First-principles data

When ordered Ta<sub>0.75</sub>Nb<sub>0.25</sub>Co<sub>2</sub> in Imm2, #44 is calculated with PBEsol, the atomic volume is 12 Å³/atom.